Simulation summary

- the reaction Al(CH3)2* + NiCl2* → Al(CH3)2Cl* + NiCl* on Al-terminated Ni2Al3(10-11): rev-vdW-DF2 (remark: the saddle is only one stage's, and another may be higher; DFT didn't follow the whole path) r(Ni···Cl) of the scissile bond in the transition structure 3.22 Å, length of the forming Al-Cl bond in the transition state 2.40 Å, magnitude of the imaginary vibrational wavenumber at the saddle point, slab kept rigid 21 cm⁻¹, net adsorbate charge at the transition state from Bader analysis -3.18 e, ΔE_ZPE‡ for the forward reaction 0.00 eV